Computed values

Q: What does DFT (PBEsol) give for the (010) surface plane of orthorhombic nickel monosilicide [Pmmn] (d_slab = 16.3 Å)?
A: The WF is 4.90 eV.
In experiments on NiSi (Pnma), the work function is 4.7 eV.

Task: estimate the DFT (PBE) result for a (11-20)-oriented slab of titanium (roughly 9 angstroms thick).
Answer: WF 3.21 eV

Task: estimate the DFT (PBEsol) result for the (10-10) surface plane of trigonal CoCuSn2 [P-3m1] (d_slab = 13.8 Å).
Answer: WF 4.30 eV

Task: estimate the DFT (PBEsol) result for antimony at the germanium position (Sb_{Ge}) in a sheet of germanium(II) telluride (12.5% Sb substitution).
Answer: WF 3.67 eV